First-principles data

| formula | space group | functional | calculated lowest direct bandgap [eV] | bandgap calculated with spin–orbit coupling (SOC) [eV] |
|---|---|---|---|---|
| monoclinic LiHf2VF11 | No. 12 | DFT-HSE06 | 3.87 | 3.84 |
| monoclinic CaMg2Al2N4 | No. 8 | DFT-HSE06 | 3.50 | 3.40 |